Simulation summary

ωB97M-V//ωB97X-D3(BJ) predicts that the gas-phase dissociation Fe(CO)4(CNMe) → Fe(CO)3(CNMe) + CO (CNMe: methyl isocyanide) (remark: not checked against measurements; the double hybrid and the other functionals disagree; a ground state's spin is unsure) has a ΔE_diss(0 K) of 1.31 eV.
r²SCAN-D4//ωB97X-D3(BJ) gives the gas-phase dissociation SiF2(NMe2) → SiF2 + NMe2 (remark: not checked against measurements) a ΔE_diss(0 K) of 2.17 eV.
ωB97M-V//ωB97X-D3(BJ) predicts that the loss of OH from InF₂(OH) to give InF₂ in the gas phase (remark: not checked against measurements) has a ΔE_diss(0 K) of 3.39 eV.
ωB97M-V//ωB97X-D3(BJ) predicts that I atom loss from gaseous InOI to form InO (remark: not checked against measurements) has a ΔE_diss(0 K) of 1.98 eV.
r²SCAN-D4//ωB97X-D3(BJ) gives the loss of H₂O from TaCl₅(OH₂) to give TaCl₅ in the gas phase (remark: not checked against measurements) a ΔE_diss(0 K) of 0.72 eV.
PBE0-D3(BJ)//ωB97X-D3(BJ) predicts that the gas-phase dissociation RuMeF3 → RuMeF2 + F (remark: not checked against measurements; a ground state's spin is unsure) has a ΔE_diss(0 K) of 3.20 eV.
CCSD(T)//ωB97X-D3(BJ) predicts that Br atom loss from gaseous SbOBr to form SbO (remark: not checked against measurements) has a ΔE_diss(0 K) of 2.81 eV.
ωB97M-V//ωB97X-D3(BJ) predicts that the gas-phase dissociation Al(OMe) → Al + OCH3 (remark: not checked against measurements) has a ΔE_diss(0 K) of 5.07 eV.
ωB97M-V//ωB97X-D3(BJ) gives F atom loss from gaseous MoFCl₃ to form MoCl₃ (remark: not checked against measurements) a ΔE_diss(0 K) of 4.57 eV.
PBE0-D3(BJ)//ωB97X-D3(BJ) gives the gas-phase dissociation SnMe2(OMe) → SnMe(OMe) + CH3 (remark: not checked against measurements) a ΔE_diss(0 K) of 1.28 eV.
r²SCAN-D4//ωB97X-D3(BJ) gives Br atom loss from gaseous SbBr₃ to form SbBr₂ (remark: not checked against measurements) a ΔE_diss(0 K) of 2.79 eV.
r²SCAN-D4//ωB97X-D3(BJ) gives the gas-phase dissociation RuMeF3 → RuF3 + CH3 (remark: not checked against measurements; a ground state's spin is unsure) a ΔE_diss(0 K) of 2.13 eV.